First-principles data

- Ca<sub>2</sub>HfGeO<sub>6</sub> (space group I4/m): LDA effective mass of electrons 0.55 m0
- AsNO (space group Cc): GLLB-SC effective mass of electrons 0.61 m0
- FrKGaAgCl<sub>6</sub> (space group F-43m): TM effective mass of electrons 0.28 m0
- Li5SbO5 (space group C2/m), on the lattice of Li5BiO5: PBEsol effective mass of electrons 0.52 m0
- NaIn<sub>2</sub>I<sub>3</sub> (space group Immm): LDA effective mass of electrons 0.32 m0
- CsK<sub>5</sub>As<sub>2</sub> (space group P3m1): r2SCAN effective mass of electrons 0.16 m0
- WTe<sub>2</sub> (space group P-6m2), under biaxial strain of -1% in the (0001) plane: rev-vdW-DF2 effective mass of electrons 0.43 m0
- rhombohedral MoS<sub>2</sub>, +3% [1-100]/[0001] shear strain: LDA (remark: doubtful) effective mass of electrons 0.58 m0 [lab value: MoS2 (P63/mmc): electron mass 0.85 m_e (approximate, electron-doped surface layer, density of order 1e13 cm-2, ARPES)]
- PbZrO3 (space group R-3c), +3% shear strain between [1-100] and [0001]: WC effective mass of electrons 0.34 m0
- C<sub>9</sub>H<sub>8</sub>ClNO<sub>3</sub> (space group P-1), at 1.5 gigapascals: HSE06+D3 effective mass of electrons 2.77 m0
- CaAlCl<sub>5</sub> (space group C2/c): r2SCAN (remark: doubtful) effective mass of electrons 0.84 m0
- C<sub>22</sub>H<sub>24</sub>O<sub>4</sub> (space group P-1): rVV10 (remark: doubtful: the cell isn't fully relaxed) effective mass of electrons 3.16 m0
- GeF<sub>4</sub> (space group C2/c), under biaxial strain of +3% in the (010) plane: r2SCAN+D3(BJ) effective mass of electrons 0.73 m0
- C<sub>11</sub>H<sub>7</sub>N (space group P2<sub>1</sub>), under biaxial strain of +0.75% in the (001) plane: rVV10 (remark: doubtful: the cell isn't fully relaxed) effective mass of electrons 3.02 m0
- Cs<sub>5</sub>AuO<sub>2</sub>Te (space group P4/mmm), under uniaxial strain of +1.5% in the [001] direction: SCAN+rVV10 effective mass of electrons 1.02 m0
- C27H22N2O (space group P-1): rVV10 effective mass of electrons 2.62 m0
- TiSi<sub>4</sub>C<sub>5</sub> (space group R3m), under uniaxial strain of -1% in the [1-100] direction: PBEsol effective mass of electrons 0.52 m0
- LiGeP (space group R3m): r2SCAN effective mass of electrons 0.30 m0
- Sr3AsClBr2 (space group P4/mmm), -1% biaxial strain in the (001) plane: LAK effective mass of electrons 0.42 m0
- Ag2HgSiS3Te (space group Cm): r2SCAN effective mass of electrons 0.17 m0
- Cs<sub>4</sub>F<sub>3</sub>Br (space group Pmmm): vdW-DF-cx effective mass of electrons 0.41 m0
- ZrS<sub>3</sub> (space group Cmcm), under uniaxial strain of +1.5% in the [001] direction, other dimensions fixed: GFN1-xTB (tight binding) (remark: doubtful: it relaxed to a cell whose proportions differ from the given one's by over 8%) effective mass of electrons 0.65 m0
- SrMg5Bi4 (space group P-3m1): r2SCAN effective mass of electrons 0.27 m0
- ZrSSe (space group P63mc): TASK effective mass of electrons 0.74 m0
- Pt<sub>5</sub>PdS<sub>12</sub> (space group C2/m): r2SCAN+D3(BJ) effective mass of electrons 0.33 m0
- Rb<sub>3</sub>Cl<sub>2</sub>Br (space group P-3m1), at the lattice parameters of K<sub>3</sub>Cl<sub>2</sub>Br: TPSS effective mass of electrons 0.39 m0
- KAgCrO<sub>4</sub> (space group I-4): vdW-DF-C09 effective mass of electrons 1.31 m0
- zinc-blende BeS (space group F-43m), +2% biaxial strain in the (001) plane: HSE06 effective mass of electrons 0.36 m0
- Pb<sub>2</sub>HfTiO<sub>6</sub> (space group P4/mmm): PBEsol (remark: doubtful) effective mass of electrons 0.73 m0
- KAlSe<sub>2</sub> (space group I4/mcm), under biaxial strain of +2.4% in the (001) plane: revTPSS effective mass of electrons 0.23 m0
- SeBr<sub>3</sub> (space group Cm), at the lattice parameters of TeBr<sub>3</sub>: rev-vdW-DF2 (remark: doubtful) effective mass of electrons 1.73 m0
- MgGeO<sub>3</sub> (space group P4mm): LDA effective mass of electrons 0.25 m0